Calculated properties

self-consistent phonons (a learned potential corrected by r2SCAN, on DFT's structure as the potential relaxed it when warm) gives NaBiF4 [No. 123] a static frequency of the softest cell-doubling mode at 300 K (SCPH, r2SCAN-corrected potential) of -51 cm-1, a static SCPH frequency of the lowest zone-center optical mode at 300 K using an r2SCAN-corrected MLIP of 77 cm-1, a static ω of the lowest optical phonon at Γ (if polar, T = 300 K, SCPH, r²SCAN-corrected ML potential) of 77 cm-1, a static ω_min in the supercell (SCPH, r2SCAN-corrected ML potential, T = 300 K) of -51 cm-1, a SCPH atomic volume at 300 K using an r2SCAN-corrected potential of 14.55 Å3/atom and an anharmonicity measure σ^A at 300 K (SCPH, structure relaxed with an r2SCAN-corrected MLIP) of 0.39.